formula, case, theory, remark, result
"OH- and H-passivated Si(100)-2×1 (one of each per dimer, OH lining one side of the row and H the other)", "surface Si atom (bonded to O and 3 Si; 2.6 Å below the adsorbate-free surface's top heavy atom) beside reacted H2O2 (split into 2 × OH (on Si)), adsorption density 0.85 nm⁻²", HSE06 ΔSCF on r2SCAN+rVV10 geometries, other products may be lower, "core-level Si 2p3/2 binding energy (from the vacuum level of the adsorbate-free surface, calibrated to one measured line) 104.57 eV; core-level Si 2p3/2 binding-energy shift (relative to the substrate's own line) 0.89 eV"
α-cristobalite SiO₂(101) surface with 4.9 Si-CH₃ groups per nm², -, r2SCAN ΔSCF on r2SCAN+rVV10 geometries, "its lab check passed, but had no case like this", "core-level Si 2p3/2 binding energy (interior line, about 4 Å deep, from the vacuum level, calibrated to one measured line) 107.46 eV; core-level O 1s binding energy (interior line, about 4 Å deep, from the vacuum level, calibrated to one measured line) 536.82 eV"